First-principles data

| Formula | Space group | System | Functional | Remark | Density of states N(E) averaged over approximately E_F ± 0.4 eV [states/eV per atom] |
|---|---|---|---|---|---|
| Mg5Rh4Pt | P4/mmm | - | GGA-PBEsol | - | 0.616 |
| NiAs-type aluminum arsenide | P63/mmc | copper dopant on an aluminum site, 8.33% Cu doping | MN12-SX | - | 0.265 |
| LaIrSiN | P4/nmm | phosphorus dopant on a nitrogen site, 1 in every 8 substituted | DFT-LDA | - | 0.307 |
| A15 niobium-germanium | - | lithium dopant on a germanium site, 12.5% Li doping | TM | doubtful: the average over energy may be far from the value at the Fermi level itself, and can even change the other way | 1.117 |